{"formula": "CdSnSeTe", "sg": "R3m", "xc": "GGA-PBEsol", "unit cell dimension a [angstrom]": 4.253, "lattice parameter c [angstrom]": 20.38, "ρ [g cm⁻³]": 6.830, "mean distance to the closest neighbouring atom [angstrom]": 2.927}
{"formula": "ScGa2AlO6", "sg": "Cm", "xc": "RPBE", "remark": "doubtful", "harmonic mean of the directional hole effective masses [mₑ]": 4.872}
{"formula": "NaHZnSiO4", "sg": "P212121", "case": "(100) biaxial strain, ε∥ = +2.25%, ε⊥ = 0", "xc": "PBE+D3(BJ)", "remark": "doubtful", "harmonic mean of the directional hole effective masses [mₑ]": 3.125}
{"formula": "TiNbO4", "sg": "Cmmm", "case": "[100] axis strained uniaxially by -2.25%", "xc": "r²SCAN", "mean atomic volume [Å³ per atom]": 10.9}
{"formula": "MgCd4S5", "sg": "I-4m2", "xc": "GGA-PBE", "remark": "doubtful: it includes the strain energy of another functional's geometry", "formation energy from the elements [eV per atom]": -0.82}
{"formula": "W2VN3", "sg": "Pmn21", "xc": "GGA-PBE", "ρ [g cm⁻³]": 12.96, "mean distance to the closest neighbouring atom [angstrom]": 2.139, "unit cell dimension a [angstrom]": 2.848, "unit cell dimension b [angstrom]": 8.417, "lattice parameter c [angstrom]": 4.922, "W-site bond length averaged over the 6 nearest neighbours [angstrom]": 2.166}
{"formula": "CoAlO3", "sg": "R-3", "case": "under 3 GPa", "xc": "GGA-PBEsol", "mean atomic volume [Å³ per atom]": 8.4}
{"formula": "MgAl2TiO6", "sg": "P4/mmm", "xc": "GGA-PBE", "theoretical smallest direct gap [eV]": 0.956}
{"formula": "ordered Mg0.5Hg0.5Al2O4", "sg": "F-43m", "xc": "GGA-PBEsol", "formation energy from the elements [eV per atom]": -2.66}
{"formula": "chalcopyrite CdGeAs2", "sg": "I-42d", "xc": "GGA-PBEsol", "mean atomic volume [Å³ per atom]": 25.1}
{"formula": "GdO2", "sg": "Fm-3m", "case": "under 4 GPa", "xc": "HSEsol", "net magnetic moment μ [μB/atom]": 2.00}
{"formula": "ordered GeS0.2Te0.8", "sg": "I4/mmm", "case": "under 1.5 GPa", "xc": "GGA-PBE", "remark": "doubtful: the gap is so narrow that the bands may be crossed or inverted", "theoretical smallest direct gap [eV]": 0.035}